Computed values

amorphous SiO2 of low density, one Xe atom, at one cell's lowest site, centred 3.72 Å from the nearest atom of the undisturbed glass, closest contact Xe to O 3.74 Å, at rest by r²SCAN+rVV10 (remark: the glass is a bond-switching model) => harmonic wavenumber of the guest with the glass held still (highest mode) 30 cm-1, harmonic wavenumber of the guest with the glass held still (2nd highest mode) 20 cm-1, harmonic wavenumber of the guest with the glass held still (3rd highest mode) 10 cm-1
borophosphosilicate glass (Si<sub>28</sub>B<sub>6</sub>P<sub>4</sub>O<sub>75</sub>, B:P:Si = 3:2:14), one CH4 molecule, single-cell bottleneck, center-to-nearest-atom distance 2.88 Å in the pristine glass, closest approach 2.45 Å between H and O, evaluated at the transition state by r²SCAN+rVV10 (remark: the glass is a bond-switching model; bonds of the glass change; the gas only turns or shifts at the saddle; counted from a lower form of the glass) => harmonic wavenumber of the guest with the glass held still (13th highest mode) 160 cm-1, harmonic wavenumber of the guest with the glass held still (14th highest mode) 130 cm-1
porous methylated silica glass (SiCOH) containing two CH3 groups per three Si (modeled by Si<sub>27</sub>C<sub>18</sub>O<sub>45</sub>H<sub>54</sub>), one CH4 molecule, bottleneck of one cell, centre to nearest atom in the undisturbed glass: 2.79 Å, closest contact: H–H 2.40 Å, transition state by r²SCAN+rVV10 (remark: the glass is a bond-switching model; what the saddle joins is unconfirmed; one of the path's saddles is unconfirmed, so the barrier may be too low; a lower path may be missing; the top is approximate, as no saddle converged) => harmonic wavenumber of the guest with the glass held still (13th highest mode) 100 cm-1
organosilicate glass (SiCOH) with CH3/Si = 1 (Si<sub>22</sub>C<sub>22</sub>O<sub>33</sub>H<sub>66</sub> model), one NH3 molecule, static structure, most stable location in one simulation box, center-to-nearest-atom distance in undisturbed glass: 2.51 Å, shortest contact: H···O 2.35 Å by r²SCAN+rVV10 (remark: the glass is a bond-switching model) => harmonic wavenumber of the guest with the glass held still (highest mode) 3560 cm-1, harmonic wavenumber of the guest with the glass held still (2nd highest mode) 3550 cm-1, harmonic wavenumber of the guest with the glass held still (3rd highest mode) 3430 cm-1, harmonic wavenumber of the guest with the glass held still (4th highest mode) 1650 cm-1, harmonic wavenumber of the guest with the glass held still (5th highest mode) 1630 cm-1, harmonic wavenumber of the guest with the glass held still (6th highest mode) 1040 cm-1
amorphous SiOCN with 11 at.% H (Si<sub>40</sub>O<sub>40</sub>N<sub>18</sub>C<sub>10</sub>H<sub>14</sub> model), one H2 molecule, guest stationary in the most stable position of one cell, its centre 2.55 Å from the nearest atom of the empty glass, nearest guest–host pair H–H at 2.40 Å by r²SCAN+rVV10 (remark: the glass is a bond-switching model) => harmonic wavenumber of the guest with the glass held still (highest mode) 4330 cm-1, harmonic wavenumber of the guest with the glass held still (2nd highest mode) 270 cm-1, harmonic wavenumber of the guest with the glass held still (3rd highest mode) 250 cm-1, harmonic wavenumber of the guest with the glass held still (4th highest mode) 150 cm-1, harmonic wavenumber of the guest with the glass held still (5th highest mode) 120 cm-1
hydrogenated amorphous silicon nitride (SiN:H) with 20% H (modelled as Si44N62H26), one Xe atom, at one cell's bottleneck, in a ring of 8 Si and 8 N atoms, centred 1.27 Å from the nearest atom of the undisturbed glass, closest contact Xe to H 2.46 Å, at the transition state by r²SCAN+rVV10 (remark: the glass is a bond-switching model) => harmonic wavenumber of the guest with the glass held still (highest mode) 210 cm-1, harmonic wavenumber of the guest with the glass held still (2nd highest mode) 140 cm-1
amorphous Si<sub>36</sub>O<sub>75</sub>H<sub>6</sub> cell representing SiO<sub>2</sub> with one OH per six silicon atoms, one NH3 molecule, transition state at a single cell's bottleneck: centre to nearest atom of the empty glass 1.73 Å, ring composition 9 Si and 9 O, shortest guest–glass separation H···O 1.88 Å by r²SCAN+rVV10 (remark: the glass is a bond-switching model) => harmonic wavenumber of the guest with the glass held still (highest mode) 3500 cm-1, harmonic wavenumber of the guest with the glass held still (2nd highest mode) 3460 cm-1, harmonic wavenumber of the guest with the glass held still (3rd highest mode) 3360 cm-1, harmonic wavenumber of the guest with the glass held still (4th highest mode) 1650 cm-1, harmonic wavenumber of the guest with the glass held still (5th highest mode) 1620 cm-1, harmonic wavenumber of the guest with the glass held still (6th highest mode) 1360 cm-1
Nb<sub>2</sub>O<sub>5</sub> glass, one Ne atom, transition state at a single cell's bottleneck: centre to nearest atom of the empty glass 1.89 Å, ring composition 7 Nb and 7 O, shortest guest–glass separation Ne···O 2.26 Å by r²SCAN+rVV10 (remark: a learned potential made the glass) => harmonic wavenumber of the guest with the glass held still (highest mode) 360 cm-1, harmonic wavenumber of the guest with the glass held still (2nd highest mode) 260 cm-1